Simulation summary

Hf2In4Ga in P4/mbm, tetragonal / r²SCAN / number of electrons in occupied 5d states per Hf atom: 3.2 / barycentre of the filled part of the Hf 5d band referenced to the Fermi energy: -1.98 eV / number of electrons in occupied 5s states per In atom: 1.0 / barycentre of the filled part of the In 5s band referenced to the Fermi energy: -5.80 eV / number of electrons in occupied 5p states per In atom: 2.0 / barycentre of the filled part of the In 5p band referenced to the Fermi energy: -3.11 eV
K2ZnTe2 in Ibam, orthorhombic / r²SCAN+rVV10 / number of electrons in occupied 3p states per K atom: 6.0 / VBM-referenced center of mass of the occupied K 3p partial DOS: -13.67 eV / number of electrons in occupied 3d states per Zn atom: 10 / VBM-referenced center of mass of the occupied Zn 3d partial DOS: -6.42 eV / number of electrons in occupied 5s states per Te atom: 1.8 / VBM-referenced center of mass of the occupied Te 5s partial DOS: -9.98 eV